Calculated properties

| crystal | symmetry | case | method | remark | result |
|---|---|---|---|---|---|
| TS1 for Al–N cleavage by H3PO4 in the AlN cluster model Al(OH)2(H2O)-NHAl(OH)2(H2O) in aqueous solution | - | 3 further explicit waters, etchant at 1 mol/L, a path on which the metal first binds the new group; at this point: Al-O forms | ωB97M-V/SMD//B3LYP-D4 | - | Al–N(leaving group) Wiberg bond index 0.45; intrinsic atomic orbital partial charge on the central aluminum atom 1.52 e; IAO charge on the leaving N -1.06 e; WBI of the forming Al–O bond 0.15 |
| 3C-silicon carbide | F-43m, no. 216 | C vacancy neighboring H at an interstitial site (V_C–H_i), 3C polytype, charge 0, spin 1/2, about C2v symmetry, nucleus: Si with 1 H at 1.63 Å and 3 C at 1.87 to 1.89 Å, with the most spin, mean of 2 alike | r2SCAN on HSE06 geometries | - | N↑ − N↓ in the atom's Voronoi cell 0.203 electrons |
| α-quartz silica | P3221, no. 154 | Cr-on-Si substitution (Cr_Si), charge -2, spin 2, about C2 symmetry, nucleus: Cr with 4 O at 1.97 to 1.98 Å, part of the defect and with the most spin | PBEsol on HSE06 geometries | transition-metal guests' couplings missed their lab check; the orbital term is left out, and may be large | isotropic ⁵³Cr hyperfine coupling constant 15.4 MHz; ⁵³Cr dipolar hyperfine coupling A_dip (A∥ = A_iso + 2A_dip) -4.42 MHz |
| Al1 Ca1 Pd1 | Pbcm, no. 57 | r²SCAN geometry, c < a < b setting | LAK | - | ballistic conductance per unit area across the (111) plane 0.335 ×10¹⁵ S/m² |
| amorphous In-Ga-Zn-O (In:Ga:Zn = 2:1:3) | - | O atom (bonded to 2 In, 1 Ga and 1 Zn; 3.41 Å from the defect) at an O vacancy (charge 0; the missing O was bonded to 2 In and 2 Zn; nearest metals Zn at 1.6 Å, In at 1.7 Å, In at 2.4 Å, Zn at 2.4 Å and Zn at 3.7 Å) | DFT-r2SCAN | not checked against measurements; a learned potential made the glass; with the core hole its sign may differ | initial-state O 1s binding energy relative to the average for oxygen in the defect-free film -0.17 eV; O 1s binding energy shift in the initial-state approximation, relative to the same atom without the defect -0.21 eV |
| wurtzite Al0.67Sc0.33N with La on 16.7% of the cation sites | - | stress-free, one quasi-random Al24Sc16La8N48 cell | r2SCAN+rVV10 | - | average effective coordination number of N 3.4; average bond distance of N to its bonded neighbors 1.990 Å |
| anatase TiO2 with 1 Hf for Ti in 16 formula units | - | stress-free, space group P-4m2 | r2SCAN+rVV10 | not checked against measurements | effective CN of Hf atoms 5.9; maximum Hf displacement from the ideal position 0.00 Å; maximum O displacement from the ideal position 0.10 Å |
| N_O in low-density a-InGaZnO4 (5.24 g/cm³) | - | O site, original bond lengths 1.91 Å (Ga), 1.95 Å (Zn), 2.17 Å (In) | HISS | a learned potential made the glass; not checked against measurements, and a related check on crystals missed; one site in one model | transition level ε(+/−) measured down from the CBM 1.86 eV; transition level ε(+/−) measured from the VBM 1.69 eV |